DFT results

Compound  Symmetry  System  experiment  Method  Result
Cs2Te4O9  R3m  -  -  r2SCAN meta-GGA  ρ 4.98 g cm⁻³; energy relative to competing phases 146 meV/atom; E_coh per atom 3.58 eV/atom
NaIO3  Pnma  -  density = 4.277 g/cm³ (orthorhombic, 290.65 K)  r2SCAN meta-GGA  ρ 4.45 g cm⁻³; energy relative to competing phases -95 meV/atom; E_coh per atom 3.13 eV/atom
Zn2Mo3O8  R3m  temperature: 300  -  Boltzmann equation in PET-MAD, on a structure that the potential relaxed and DFT didn't  relative coherence contribution to the lattice thermal conductivity at 300 K (BTE, machine-learned potential) 2 %; four-phonon scattering fraction for heat-carrying phonons at 300 K (BTE, MLIP) 6 %; cutoff MFP giving half of the total lattice thermal conductivity at 300 K by the BTE with a machine-learned force field 81.8 nm
LiMg2Zr  P-6m2  -  -  GGA-PBEsol  logarithmic average phonon frequency ω_log 13.6 meV; London magnetic penetration depth of the defect-free crystal 54 nm; ξ_clean 210 nm; superconducting gap anisotropy on the Fermi surface 154 %; twice the first moment of the Eliashberg function α²F(ω) 168 meV²
Li2GeWO6  R3  -  -  HSE06 hybrid DFT  net magnetic moment μ 0.00 Bohr magnetons per atom
PtCdPb  F-43m  -  -  anisotropic Eliashberg theory in r²SCAN  Tc within anisotropic Migdal-Eliashberg theory at the r2SCAN level 0.0 K
CsKNa  Imma  -  -  r²SCAN+rVV10  net magnetic moment μ 0.00 Bohr magnetons per atom
Mg2IrH5  I4mm  -  -  r2SCAN meta-GGA  V/N 9.1 A^3/atom
MgNiN  P42/mmc  -  -  a learned potential, Reuss's bound at 300 K, on a structure that the potential relaxed and DFT didn't  KR (300 K, MLIP) 107.9 GPa
Rb2SiO3  Cmcm  -  -  r2SCAN meta-GGA  low-frequency dielectric constant 6.2
Na5H(OH)4  C2  -  -  r2SCAN meta-GGA  low-frequency dielectric constant 7.8
SrMgPd  P4/nmm  -  -  GGA-PBEsol  calculated bandgap energy 0.00 eV
AgAlCl4  I-4  gap: HSE06  -  the Bethe-Salpeter equation (on r²SCAN's bands, from HSE06's gap)  optical gap (first bright exciton, based on the HSE06 fundamental gap) 3.81 eV
Li3Ti4(N3)N6  C2/m  -  -  r²SCAN+D4  net magnetic moment μ 0.00 Bohr magnetons per atom
CuBe2BS4  Pmn2_1  -  -  r2SCAN meta-GGA  V/N 14.3 A^3/atom
RbZn4As3  R-3m  -  -  r²SCAN+rVV10 with independent particles and r²SCAN+rVV10's gap, where absorption reaches 1 per μm  E(α = 1 μm⁻¹) 1.14 eV